Calculated properties

| compound | symmetry | case | theory | remark | result |
|---|---|---|---|---|---|
| TiW2Al2 | P4/mbm | - | DFT (PBEsol) | - | electronic DOS in a window of about ±0.2 eV centered on the Fermi energy 0.368 states/eV per atom; modulus of rigidity (Hill average) 118.2 GPa; polycrystalline Young's modulus (Hill) 294.2 GPa; elastic constant C11 320.1 GPa; elastic constant C12 116.0 GPa; elastic constant C13 134.6 GPa |
| CaLaAuCu | Amm2, orthorhombic | - | HSE12s | - | electronic DOS in a window of about ±0.2 eV centered on the Fermi energy 0.666 states/eV per atom; average v_F 4.081 10⁵ m/s |
| KRbNaInF₆ | F4̄3m, cubic | - | DFT (PBEsol) | - | static dielectric constant 18.7 |
| Ba₂SeH₂ | I4/mmm, tetragonal | with the lattice vectors of Sr₂SeH₂ | DFT-LDA | - | theoretical direct band gap 1.517 eV |
| ordered SrAgP₀.₅As₀.₅ | P6̄m2, hexagonal | 3 GPa | r2SCAN meta-GGA | without LO-TO splitting | highest phonon wavenumber at q = 0 (without LO–TO splitting) 238 cm⁻¹ |
| Li₃AuCl₄ | R3m, rhombohedral | - | HSE06 hybrid DFT | - | V/N 21.9 Å3/atom |
| MnFeAl | Fmm2 | - | PBEsol+DMFT | - | largest persistent d-electron local moment in the paramagnet 0.716 Bohr magnetons; largest equal-time local magnetic moment of any d shell 2.126 Bohr magnetons; effective mass enhancement 1.855 |
| MgPd₂Au | C2/m, monoclinic | - | SG4 | - | V/N 15.5 Å3/atom |